With PBEsol, we obtain for Si: silicon with 1 C added and 3 Si removed, in charge state −2, structure caa1a2 an E<sub>rel</sub> (start = 0) of -2.02 eV.